Calculated properties

Hf$_{2}$N$_{2}$Se (No. 71); DFT-LDA; mean atomic volume 16.8 Å3/atom
FI$_{2}$La (No. 194); r²SCAN+D3(BJ); mean atomic volume 31.4 Å3/atom